First-principles data

orthorhombic sodium trisulfide (Fdd2, #43)
functional: AM05+U
calculated band gap: 1.83 eV

cubic NbRhPb (F-43m, #216)
functional: LDA
remark: without LO-TO splitting
top optical phonon: 213 cm⁻¹

tetragonal ordered Hg0.5Mg0.5Se0.75Te0.25 (P-4m2, #115), (100) biaxial strain, ε = -0.8%
functional: LDA
remark: without LO-TO splitting
top optical phonon: 292 cm⁻¹

monoclinic BaCaNi (P2_1/m, #11)
functional: PBEsol
volume: 33.0 Å³ per atom

monoclinic barium acetylide (C2/c, #15)
functional: r2SCAN
volume: 23.4 Å³ per atom

tetragonal ScSbTe (P4/nmm, #129), in the ScSbSe lattice
functional: r2SCAN
density of states within about 0.2 eV of the Fermi level: 0.359 states/eV per atom
Drude plasma energy (mean over directions): 5.022 eV
Drude plasma energy (in the basal plane): 5.980 eV
Drude plasma energy (along c): 2.039 eV
resistivity times mean free path, ρλ (mean over directions): 16.59 10⁻¹⁶ Ω m²
resistivity times mean free path, ρλ (in the basal plane): 11.90 10⁻¹⁶ Ω m²

orthorhombic Ti2InB2 (Cmmm, #65)
functional: r2SCAN-L
density of states within about 0.2 eV of the Fermi level: 0.401 states/eV per atom

PtAgZn6 (P-6m2)
functional: MS0
energy of formation: -0.20 eV per atom